Relaxed structures from a DFT study of a Si vacancy near the interface of SiO2 on the polar faces of 4H-SiC (model 3)

They can include metastable forms and reference structures, such as a clean host or a free molecule. Learned potentials proposed many of the starting structures, and made any amorphous part.

A periodic cell (C91H8O62Si118, charge +2), relaxed in r2SCAN:
279
Lattice="11.0972 0 0 -0.4268 11.089 0 -0.2774 0.1456 26.3739" pbc="T T T"
C 4.118 4.479 0.606
C 3.268 7.466 0.591
C 0.031 0.039 0.749
C 8.027 0.772 0.67
C 5.022 1.508 0.701
C 10.125 2.996 0.733
C 7.131 3.747 0.677
C 5.502 9.626 0.679
C 1.953 2.168 0.761
C 1.152 5.204 0.754
C 9.294 5.946 0.798
C 6.307 6.688 0.763
C 0.325 8.152 0.794
C 8.504 8.965 0.815
C 2.406 10.393 0.842
Si 3.712 2.738 1.23
Si 9.764 1.247 1.264
Si 6.734 2.01 1.293
Si 0.72 3.484 1.337
Si 8.842 4.223 1.315
Si 5.843 4.96 1.295
Si 2.866 5.723 1.263
Si 8.025 7.187 1.33
Si 5.005 7.92 1.293
Si 4.182 10.864 1.27
Si -0.11 6.436 1.369
Si 2.023 8.637 1.366
Si 10.222 9.43 1.393
Si 7.167 10.167 1.357
Si 1.616 0.526 1.615
C 9.719 1.263 3.21
C 6.719 2 3.203
C 3.72 2.744 3.179
C 0.736 3.485 3.243
C 8.845 4.215 3.226
C 5.858 4.955 3.203
C 2.886 5.71 3.192
C 8.014 7.2 3.225
C 5.005 7.913 3.205
C 7.16 10.144 3.24
C 4.161 10.865 3.2
C -0.103 6.435 3.265
C 2.032 8.643 3.263
C 10.172 9.409 3.281
C 1.607 0.527 3.411
Si 6.293 0.274 3.824
Si 8.425 2.492 3.829
Si 5.437 3.234 3.813
Si 2.45 3.984 3.828
Si 7.573 5.462 3.823
Si 4.588 6.185 3.84
Si 6.719 8.41 3.833
Si 3.736 9.14 3.849
Si 3.336 1.028 3.875
Si 0.306 1.777 3.9
Si 10.547 4.715 3.873
Si 1.608 6.921 3.871
Si 9.724 7.681 3.87
Si 0.764 9.867 3.935
Si 8.876 10.634 3.861
C 6.289 0.256 5.744
C 2.45 3.981 5.742
C 7.579 5.476 5.726
C 6.719 8.406 5.735
C 3.325 1.026 5.771
C 0.312 1.775 5.787
C 8.412 2.498 5.78
C 5.451 3.229 5.767
C 10.532 4.716 5.798
C 4.609 6.169 5.769
C 1.613 6.921 5.775
C 9.723 7.685 5.77
C 3.736 9.137 5.753
C 0.762 9.885 5.817
C 8.864 10.635 5.763
Si 6.708 1.962 6.306
Si 7.158 10.117 6.346
Si 1.603 0.539 6.394
Si 9.711 1.27 6.37
Si 3.727 2.756 6.358
Si 0.739 3.5 6.39
Si 8.803 4.245 6.39
Si 5.921 4.953 6.38
Si 2.895 5.694 6.384
Si -0.1 6.449 6.389
Si 8.014 7.2 6.354
Si 5.018 7.907 6.363
Si 2.035 8.645 6.405
Si 10.146 9.406 6.403
Si 4.152 10.856 6.359
C 9.678 1.302 8.245
C 3.755 2.768 8.239
C 8.026 7.223 8.247
C 7.141 10.12 8.236
C 4.155 10.852 8.242
C 1.596 0.557 8.293
C 0.718 3.517 8.283
C 8.646 4.253 8.332
C 6.066 4.869 8.33
C 2.929 5.691 8.278
C -0.088 6.458 8.284
C 5.016 7.897 8.256
C 2.036 8.655 8.299
C 10.147 9.428 8.3
Si 8.017 0.719 8.836
Si 10.982 0.061 8.938
Si 4.933 1.472 8.854
Si 2.019 2.281 8.93
Si 10.083 3.017 8.91
Si 4.212 4.462 8.927
Si 1.195 5.23 8.928
Si 9.3 6.033 8.913
Si 6.349 6.747 8.897
Si 3.31 7.42 8.933
Si 8.458 8.927 8.926
Si 5.44 9.629 8.883
Si 2.436 10.387 8.919
C 7.27 4.208 8.987
Si 0.328 8.196 8.956
C 7.189 3.876 10.455
C 7.993 0.802 10.682
C 5.005 1.557 10.702
C 10.978 0.084 10.838
C 2.048 2.303 10.825
C 10.153 3.007 10.763
C 4.143 4.501 10.794
C 1.178 5.257 10.822
C 9.329 6.026 10.774
C 6.324 6.753 10.751
C 3.3 7.444 10.836
C 8.454 8.931 10.83
C 5.44 9.663 10.757
C 2.457 10.425 10.803
C 0.338 8.231 10.87
Si 6.728 2.075 11.18
Si 8.909 4.283 11.289
Si 5.858 5.029 11.286
Si 1.606 0.575 11.448
Si 9.669 1.314 11.427
Si 0.747 3.534 11.426
Si 5.017 7.941 11.404
Si 7.144 10.155 11.38
Si 4.175 10.902 11.381
Si 3.758 2.798 11.472
Si 2.869 5.721 11.496
Si -0.072 6.505 11.487
Si 8.027 7.189 11.464
Si 2.052 8.716 11.501
Si 10.15 9.457 11.53
C 6.726 2.072 12.988
C 8.896 4.288 13.098
C 5.87 5.015 13.089
C 7.141 10.152 13.241
C 1.606 0.615 13.32
C 9.606 1.328 13.337
C 0.708 3.543 13.293
C 5.031 7.912 13.265
C 4.199 10.925 13.251
C 3.799 2.803 13.435
C 2.874 5.701 13.444
C -0.056 6.515 13.399
C 8.03 7.145 13.377
C 2.085 8.755 13.419
C 10.154 9.489 13.482
Si 6.335 0.395 13.723
Si 0.238 1.821 13.848
Si 8.282 2.688 13.827
Si 3.362 1.049 13.921
Si 5.652 3.333 13.858
Si 10.508 4.784 13.89
Si 7.538 5.294 13.877
Si 4.644 6.167 13.868
Si 6.738 8.393 13.853
Si 9.721 7.714 14.038
Si 3.856 9.199 13.959
Si 8.776 10.692 14.001
Si 2.389 3.938 14.051
Si 1.664 7.032 14.052
Si 0.809 10.02 14.077
C 7.159 3.74 15.075
O 6.484 0.673 15.324
O 3.43 0.854 15.535
O 0.08 1.888 15.454
O 10.153 4.817 15.503
O 4.908 5.949 15.464
H 9.705 7.684 15.518
O 6.699 8.307 15.472
O 4.219 9.197 15.579
O 8.443 10.716 15.622
O 2.054 3.643 15.668
O 1.818 7.267 15.67
O 1.014 10.268 15.711
H 7.161 3.721 16.16
Si 7.096 11.178 16.434
Si 1.01 2.663 16.529
Si 5.531 8.797 16.492
Si 2.408 0.181 16.604
Si 10.494 4.902 17.093
Si 4.725 6.068 17.071
Si 1.877 6.776 17.221
O 6.252 10.039 17.238
O 1.709 1.462 17.331
O 7.905 1.261 17.449
O 0.577 5.909 17.401
O 3.182 5.867 17.44
O 0.005 3.457 17.507
O 5.188 7.575 17.487
O 5.535 4.902 17.81
O 2.732 10.533 17.808
O 9.32 5.509 18.023
O 1.847 7.835 18.434
Si 7.611 1.692 18.965
O 7.048 3.203 19.019
Si 5.732 4.121 19.218
O 10.519 7.642 19.418
Si 2.592 10.533 19.429
Si 9.623 6.273 19.456
O 4.469 3.185 19.609
O 6.544 0.69 19.677
Si 0.917 8.217 19.725
O 9.01 1.615 19.775
O 1.167 9.828 19.828
O 3.844 9.616 19.913
O 3.077 0.945 20.049
O 8.176 6.68 20.023
O 10.419 5.166 20.349
O 5.978 5.224 20.368
O 5.88 7.876 20.514
Si 3.857 2.189 20.748
Si 6.772 6.562 20.806
Si 4.781 8.941 21.046
O 1.359 7.621 21.175
Si 6.289 0.607 21.292
Si 9.066 1.684 21.385
O 5.042 1.56 21.659
O 2.929 3.053 21.745
O 9.431 3.177 21.838
Si 10.362 4.49 21.817
O 5.585 10.169 21.754
O 10.133 0.642 21.997
O 7.616 1.23 21.981
O 2.813 5.7 22.096
O 3.813 8.143 22.057
Si 2.474 7.274 22.297
O 0.702 4.151 22.441
O 7.109 6.406 22.388
Si 2.303 4.254 22.615
O 9.644 5.56 22.773
O 8.743 9.618 23.258
Si 8.262 5.994 23.434
Si 9.503 11.042 23.434
O 2.016 7.581 23.864
O -0.126 11.007 24.113
O 2.705 4.18 24.206
O 8.675 7.261 24.337
Si 8.065 8.724 24.422
O 9.036 0.811 24.468
O 7.772 4.904 24.5
O 6.457 8.601 24.536
O 5.278 4.113 24.615
O 7.147 2.416 24.669
O 3.956 9.1 24.697
O 5.956 11.09 24.673
O 4.087 6.394 24.771
Si 3.167 7.716 25.044
Si 3.914 4.809 25.099
Si 7.596 0.974 25.179
Si 6.762 3.866 25.186
Si 5.385 9.658 25.187
Si 0.819 0.38 25.556
O 1.362 1.954 25.717
O 8.544 9.429 25.796
O 1.738 10.531 25.795
H 4.75 1.64 25.975
H 9.883 3.169 26.008
H 0.823 5.344 26.028
H 6.045 6.83 26.041
H 9.055 6.104 26.082
H 0.047 8.299 26.069

A periodic cell (C91H8O62Si118, charge +2), relaxed in r2SCAN:
279
Lattice="11.0972 0 0 -0.4268 11.089 0 -0.2774 0.1456 26.3739" pbc="T T T"
C 4.138 4.502 0.603
C 3.288 7.49 0.59
C 0.049 0.061 0.748
C 8.044 0.793 0.673
C 5.045 1.53 0.702
C 1.972 2.19 0.747
C 10.142 3.02 0.728
C 7.15 3.771 0.675
C 1.171 5.229 0.745
C 5.519 9.649 0.682
C 9.31 5.976 0.796
C 6.325 6.714 0.766
C 0.347 8.182 0.789
C 8.519 8.986 0.827
C 2.429 10.419 0.844
Si 3.73 2.758 1.219
Si 9.782 1.269 1.262
Si 6.755 2.034 1.298
Si 0.741 3.505 1.322
Si 8.86 4.25 1.306
Si 5.864 4.986 1.293
Si 2.886 5.747 1.257
Si 8.039 7.209 1.343
Si 5.022 7.945 1.298
Si 4.206 10.889 1.279
Si -0.089 6.465 1.355
Si 2.045 8.665 1.365
Si 10.24 9.455 1.395
Si 7.182 10.191 1.366
Si 1.636 0.55 1.612
C 9.739 1.287 3.209
C 6.744 2.033 3.206
C 3.736 2.764 3.16
C 0.762 3.505 3.228
C 8.872 4.245 3.22
C 5.88 4.982 3.202
C 2.909 5.736 3.184
C 8.029 7.219 3.245
C 5.026 7.941 3.211
C 4.189 10.895 3.211
C -0.078 6.469 3.252
C 2.057 8.674 3.262
C 10.189 9.433 3.282
C 7.175 10.173 3.252
C 1.626 0.55 3.408
Si 8.451 2.523 3.826
Si 5.446 3.259 3.804
Si 2.476 4.007 3.812
Si 10.585 4.745 3.836
Si 7.593 5.475 3.83
Si 4.61 6.213 3.839
Si 6.735 8.442 3.848
Si 6.317 0.316 3.858
Si 3.356 1.051 3.875
Si 0.325 1.798 3.894
Si 1.635 6.952 3.859
Si 9.742 7.706 3.869
Si 3.761 9.173 3.859
Si 0.782 9.891 3.934
Si 8.891 10.659 3.865
C 5.439 3.256 5.711
C 2.479 4.005 5.725
C 6.321 0.335 5.783
C 3.337 1.044 5.771
C 0.329 1.795 5.784
C 8.446 2.536 5.777
C 10.605 4.755 5.759
C 7.601 5.47 5.78
C 4.631 6.197 5.767
C 1.643 6.957 5.761
C 9.736 7.701 5.77
C 6.738 8.44 5.752
C 3.766 9.174 5.766
C 0.774 9.903 5.816
C 8.879 10.658 5.766
Si 8.916 4.26 6.306
Si 1.618 0.553 6.394
Si 9.725 1.288 6.37
Si 6.716 2.083 6.38
Si 3.739 2.769 6.354
Si 0.786 3.515 6.363
Si 5.894 4.932 6.378
Si 2.913 5.72 6.367
Si -0.062 6.488 6.367
Si 8.023 7.216 6.358
Si 5.039 7.93 6.378
Si 2.062 8.677 6.404
Si 10.156 9.425 6.402
Si 7.168 10.168 6.375
Si 4.185 10.901 6.382
C 9.692 1.321 8.245
C 3.711 2.763 8.245
C 8.019 7.18 8.242
C 1.595 0.555 8.294
C 6.707 2.245 8.323
C 0.776 3.534 8.254
C 5.982 4.793 8.325
C 2.916 5.722 8.262
C -0.053 6.487 8.26
C 5.042 7.891 8.27
C 2.053 8.678 8.298
C 10.141 9.43 8.299
C 7.151 10.184 8.265
C 4.179 10.893 8.267
Si 10.984 0.067 8.938
Si 7.992 0.845 8.896
Si 4.949 1.537 8.899
Si 2.026 2.271 8.924
Si 10.203 3.004 8.851
Si 4.117 4.45 8.916
Si 1.207 5.248 8.915
Si 9.36 6.053 8.873
Si 6.336 6.654 8.904
Si 3.323 7.438 8.931
Si 8.444 8.938 8.933
Si 5.454 9.645 8.896
Si 2.457 10.406 8.924
C 6.705 3.623 8.98
Si 0.343 8.221 8.951
C 7.038 3.718 10.45
C 7.987 0.763 10.742
C 10.113 3.003 10.704
C 9.294 5.976 10.723
C 10.963 0.07 10.839
C 4.952 1.523 10.758
C 2.017 2.291 10.823
C 4.107 4.483 10.783
C 1.162 5.246 10.804
C 6.306 6.717 10.757
C 3.286 7.432 10.834
C 8.442 8.903 10.834
C 5.428 9.648 10.774
C 2.434 10.406 10.811
C 0.318 8.21 10.862
Si 8.829 4.241 11.217
Si 6.686 1.99 11.257
Si 5.83 4.998 11.282
Si 9.645 1.289 11.428
Si 0.719 3.528 11.408
Si 8.003 7.163 11.442
Si 5.004 7.922 11.405
Si 7.136 10.129 11.401
Si 4.145 10.879 11.406
Si 1.587 0.559 11.45
Si 3.73 2.776 11.492
Si 2.85 5.71 11.49
Si -0.094 6.478 11.466
Si 2.034 8.698 11.501
Si 10.134 9.44 11.528
C 8.842 4.248 13.037
C 6.689 2.012 13.056
C 5.836 4.978 13.087
C 1.585 0.594 13.323
C 9.59 1.309 13.338
C 0.67 3.522 13.275
C 5.01 7.88 13.269
C 7.121 10.112 13.264
C 4.17 10.887 13.279
C 2.843 5.678 13.433
C -0.089 6.485 13.376
C 8.012 7.109 13.356
C 2.061 8.729 13.42
C 3.764 2.784 13.451
C 10.136 9.466 13.479
Si 6.305 0.341 13.77
Si 0.216 1.797 13.844
Si 8.255 2.658 13.829
Si 3.338 1.025 13.933
Si 5.624 3.304 13.88
Si 10.459 4.754 13.855
Si 7.509 5.265 13.855
Si 4.615 6.135 13.864
Si 6.72 8.353 13.856
Si 2.355 3.92 14.045
Si 1.636 7.006 14.04
Si 9.697 7.687 14.023
Si 3.835 9.163 13.974
Si 8.757 10.666 14.006
Si 0.789 9.998 14.08
C 7.153 3.735 15.077
O 6.45 0.6 15.373
O 0.06 1.867 15.449
O 3.402 0.847 15.549
O 10.097 4.79 15.47
O 4.866 5.906 15.461
H 9.683 7.649 15.503
O 6.686 8.243 15.474
O 4.212 9.154 15.592
O 8.437 10.688 15.631
O 2.01 3.637 15.661
O 1.799 7.244 15.656
O 0.996 10.251 15.715
H 7.166 3.73 16.163
Si 0.978 2.65 16.526
Si 5.526 8.742 16.501
Si 7.091 11.122 16.46
Si 2.38 0.171 16.614
Si 10.448 4.888 17.062
Si 4.687 6.023 17.067
Si 1.845 6.751 17.208
O 1.676 1.454 17.337
O 6.269 9.964 17.262
O 3.14 5.831 17.434
O 0.527 5.904 17.359
O 7.902 1.212 17.467
O -0.038 3.45 17.488
O 5.166 7.521 17.491
O 5.493 4.852 17.801
O 2.708 10.527 17.817
O 9.287 5.495 18.01
O 1.824 7.806 18.425
Si 7.603 1.672 18.973
O 7.033 3.181 19.007
Si 5.714 4.093 19.216
Si 9.61 6.25 19.446
O 10.507 7.618 19.417
Si 2.58 10.517 19.439
O 4.458 3.157 19.626
O 6.538 0.674 19.692
Si 0.905 8.191 19.724
O 9.001 1.617 19.786
O 1.158 9.802 19.832
O 3.841 9.606 19.912
O 8.168 6.66 20.023
O 3.06 0.924 20.072
O 10.412 5.139 20.33
O 5.966 5.209 20.353
O 5.873 7.86 20.512
Si 3.846 2.167 20.769
Si 6.762 6.543 20.801
Si 4.778 8.929 21.045
O 1.353 7.597 21.174
Si 6.286 0.593 21.307
Si 9.059 1.688 21.396
O 5.033 1.537 21.677
O 2.925 3.038 21.765
Si 10.361 4.489 21.812
O 5.585 10.151 21.76
O 9.419 3.182 21.853
O 10.137 0.655 22.004
O 7.613 1.223 21.992
O 2.815 5.693 22.102
O 3.808 8.136 22.056
Si 2.471 7.267 22.299
O 0.7 4.152 22.444
O 7.098 6.384 22.384
Si 2.303 4.249 22.625
O 9.649 5.58 22.749
O 8.75 9.635 23.267
Si 8.267 6 23.422
Si 9.515 11.055 23.441
O 2.022 7.588 23.867
O -0.112 11.015 24.115
O 2.716 4.19 24.215
O 8.675 7.272 24.319
Si 8.071 8.736 24.426
O 9.052 0.828 24.477
O 7.803 4.907 24.499
O 6.464 8.615 24.54
O 5.298 4.139 24.61
O 7.155 2.429 24.671
O 3.967 9.121 24.695
O 5.972 11.105 24.674
O 4.1 6.413 24.767
Si 3.18 7.735 25.041
Si 3.931 4.828 25.096
Si 7.61 0.991 25.183
Si 6.779 3.883 25.184
Si 5.396 9.676 25.189
Si 0.837 0.399 25.554
O 1.372 1.975 25.705
O 8.556 9.431 25.803
O 1.763 10.56 25.795
H 4.781 1.654 25.976
H 9.895 3.188 26.002
H 0.847 5.371 26.019
H 6.068 6.863 26.044
H 9.059 6.143 26.079
H 0.07 8.338 26.065

A periodic cell (C91H8O62Si118), relaxed in r2SCAN:
279
Lattice="11.0972 0 0 -0.4268 11.089 0 -0.2774 0.1456 26.3739" pbc="T T T"
C 4.112 4.494 0.597
C 3.261 7.483 0.581
C 0.024 0.05 0.745
C 8.021 0.785 0.666
C 5.017 1.523 0.69
C 1.945 2.181 0.747
C 10.116 3.009 0.727
C 7.125 3.762 0.671
C 1.14 5.217 0.74
C 5.498 9.643 0.668
C 9.285 5.963 0.791
C 6.301 6.706 0.752
C 0.319 8.168 0.788
C 8.498 8.979 0.816
C 2.402 10.407 0.834
Si 3.703 2.749 1.226
Si 9.758 1.261 1.273
Si 6.726 2.025 1.302
Si 0.711 3.495 1.334
Si 8.836 4.239 1.321
Si 5.839 4.979 1.298
Si 2.853 5.736 1.256
Si 8.017 7.199 1.341
Si 5.001 7.938 1.291
Si 4.176 10.881 1.272
Si -0.118 6.451 1.367
Si 2.016 8.654 1.368
Si 10.216 9.442 1.403
Si 7.163 10.18 1.362
Si 1.612 0.541 1.615
C 9.715 1.274 3.201
C 6.715 2.018 3.192
C 3.707 2.757 3.155
C 0.731 3.495 3.229
C 8.84 4.232 3.217
C 5.848 4.975 3.188
C 2.871 5.725 3.169
C 8.004 7.209 3.229
C 4.999 7.937 3.188
C 7.155 10.157 3.233
C 4.155 10.883 3.188
C -0.111 6.452 3.252
C 2.027 8.66 3.255
C 10.164 9.421 3.28
C 1.601 0.539 3.405
Si 6.288 0.292 3.836
Si 8.425 2.507 3.842
Si 5.422 3.25 3.811
Si 2.444 3.997 3.823
Si 7.564 5.468 3.842
Si 4.571 6.21 3.82
Si 6.712 8.427 3.844
Si 3.331 1.043 3.878
Si 0.298 1.789 3.906
Si 10.545 4.73 3.867
Si 1.598 6.938 3.867
Si 9.714 7.691 3.879
Si 3.731 9.162 3.852
Si 0.756 9.881 3.941
Si 8.868 10.649 3.871
C 6.288 0.281 5.725
C 8.42 2.509 5.747
C 5.424 3.248 5.707
C 2.449 3.996 5.728
C 7.564 5.468 5.744
C 4.572 6.213 5.718
C 6.714 8.422 5.739
C 3.731 9.164 5.749
C 3.319 1.038 5.765
C 0.31 1.783 5.786
C 10.552 4.733 5.772
C 1.6 6.944 5.76
C 9.71 7.69 5.77
C 0.752 9.895 5.815
C 8.86 10.645 5.764
Si 1.601 0.548 6.404
Si 9.702 1.284 6.388
Si 6.704 2.028 6.354
Si 3.727 2.767 6.363
Si 0.746 3.508 6.393
Si 8.821 4.231 6.404
Si 5.858 4.961 6.352
Si 2.877 5.715 6.374
Si -0.106 6.461 6.396
Si 8 7.195 6.372
Si 5.008 7.927 6.367
Si 2.033 8.662 6.407
Si 10.135 9.412 6.412
Si 7.147 10.147 6.367
Si 4.164 10.886 6.377
C 6.643 1.852 8.178
C 3.713 2.761 8.243
C 5.717 5.082 8.191
C 1.597 0.547 8.299
C 9.714 1.282 8.261
C 0.769 3.507 8.28
C 9.018 4.299 8.265
C 2.863 5.723 8.265
C -0.082 6.488 8.284
C 8.016 7.206 8.254
C 5.006 7.928 8.257
C 2.033 8.669 8.297
C 10.143 9.42 8.304
C 7.154 10.135 8.255
C 4.144 10.867 8.257
Si 10.984 0.057 8.934
Si 8.009 0.801 8.862
Si 4.985 1.536 8.866
Si 2.036 2.272 8.922
Si 10.146 2.994 8.903
Si 4.133 4.466 8.892
Si 1.168 5.236 8.92
Si 9.303 5.991 8.909
Si 6.325 6.7 8.877
Si 3.305 7.432 8.922
Si 8.445 8.915 8.924
Si 5.444 9.66 8.883
Si 2.448 10.393 8.918
Si 0.332 8.201 8.951
C 8.02 0.765 10.726
C 4.993 1.536 10.743
C 6.328 6.734 10.744
C -0.108 0.067 10.846
C 2.054 2.288 10.831
C 10.176 2.988 10.77
C 7.212 3.779 10.751
C 4.144 4.489 10.777
C 1.181 5.245 10.821
C 9.341 6.009 10.782
C 3.305 7.436 10.833
C 8.463 8.909 10.837
C 5.448 9.657 10.767
C 2.459 10.409 10.811
C 0.346 8.219 10.871
Si 6.734 2.023 11.207
Si 5.881 5 11.249
Si 8.919 4.263 11.277
Si 1.613 0.561 11.445
Si 9.677 1.295 11.434
Si 0.757 3.517 11.424
Si 8.034 7.168 11.446
Si 5.029 7.929 11.389
Si 7.162 10.142 11.383
Si 4.176 10.897 11.385
Si 3.769 2.78 11.468
Si 2.878 5.706 11.477
Si -0.071 6.491 11.477
Si 2.058 8.703 11.495
Si 10.156 9.443 11.522
C 6.732 2.025 13.039
C 8.925 4.269 13.116
C 5.874 4.994 13.085
C 1.616 0.597 13.328
C 0.725 3.527 13.303
C 5.039 7.895 13.263
C 7.15 10.124 13.258
C 4.201 10.897 13.269
C 9.623 1.309 13.356
C 3.804 2.79 13.447
C 2.879 5.686 13.441
C -0.047 6.5 13.396
C 8.037 7.124 13.37
C 2.092 8.734 13.43
C 10.163 9.47 13.487
Si 6.337 0.357 13.744
Si 0.25 1.805 13.85
Si 8.294 2.67 13.835
Si 4.651 6.148 13.849
Si 6.75 8.368 13.846
Si 3.373 1.034 13.92
Si 5.662 3.313 13.86
Si 10.529 4.77 13.889
Si 7.549 5.274 13.862
Si 2.404 3.924 14.05
Si 1.666 7.009 14.042
Si 9.726 7.693 14.027
Si 3.865 9.175 13.96
Si 8.786 10.674 14.003
Si 0.817 10.003 14.074
C 7.169 3.736 15.084
O 6.467 0.608 15.358
O 3.437 0.85 15.543
O 0.104 1.871 15.463
O 10.213 4.826 15.519
O 4.894 5.94 15.46
H 9.707 7.66 15.511
O 6.712 8.276 15.472
O 4.227 9.159 15.593
O 8.458 10.694 15.637
O 2.066 3.642 15.685
O 1.79 7.217 15.678
O 1.025 10.251 15.721
H 7.172 3.726 16.169
Si 7.105 11.135 16.44
Si 1.028 2.652 16.529
Si 5.549 8.764 16.49
Si 2.414 0.173 16.597
Si 10.523 4.885 17.104
Si 4.733 6.051 17.058
Si 1.882 6.757 17.227
O 1.721 1.451 17.345
O 6.28 9.989 17.263
O 7.903 1.227 17.459
O 0.016 3.434 17.521
O 0.602 5.876 17.492
O 3.196 5.867 17.467
O 5.217 7.543 17.498
O 5.535 4.87 17.793
O 2.743 10.53 17.81
O 9.332 5.494 18.025
O 1.853 7.843 18.426
Si 7.608 1.673 18.963
O 7.05 3.187 19.029
Si 5.734 4.11 19.204
Si 9.636 6.269 19.446
O 10.522 7.646 19.42
Si 2.597 10.53 19.423
O 4.473 3.178 19.615
O 6.537 0.682 19.687
Si 0.924 8.217 19.715
O 9.005 1.602 19.779
O 1.17 9.829 19.827
O 3.847 9.615 19.92
O 8.187 6.675 20.015
O 3.079 0.938 20.058
O 5.978 5.227 20.344
O 10.432 5.172 20.354
O 5.897 7.88 20.516
Si 3.856 2.185 20.752
Si 6.78 6.556 20.792
Si 4.788 8.936 21.046
O 1.366 7.624 21.168
Si 6.285 0.605 21.301
Si 9.061 1.688 21.387
O 5.037 1.556 21.669
O 2.926 3.052 21.742
O 9.424 3.185 21.827
Si 10.364 4.493 21.818
O 5.585 10.166 21.76
O 10.129 0.651 22.003
O 7.611 1.238 21.983
O 3.823 8.126 22.049
O 2.801 5.698 22.09
Si 2.475 7.275 22.297
O 0.701 4.14 22.444
O 7.111 6.383 22.372
Si 2.303 4.252 22.62
O 9.65 5.565 22.773
O 8.728 9.633 23.254
Si 8.261 5.993 23.43
Si 9.493 11.052 23.443
O 2.011 7.596 23.854
O -0.136 11.01 24.114
O 2.712 4.181 24.202
O 8.665 7.274 24.31
Si 8.05 8.735 24.42
O 9.024 0.831 24.462
O 7.783 4.898 24.492
O 6.444 8.61 24.518
O 5.285 4.146 24.601
O 7.129 2.425 24.661
O 3.952 9.113 24.681
O 5.957 11.098 24.659
O 4.071 6.408 24.754
Si 3.159 7.733 25.047
Si 3.916 4.824 25.103
Si 7.586 0.988 25.187
Si 6.759 3.877 25.192
Si 5.378 9.671 25.186
Si 0.809 0.388 25.562
O 1.347 1.964 25.7
O 8.532 9.433 25.789
O 1.733 10.544 25.784
H 4.749 1.653 25.965
H 9.871 3.179 26.002
H 0.805 5.356 26.014
H 6.046 6.851 26.031
H 9.042 6.122 26.076
H 0.039 8.322 26.064
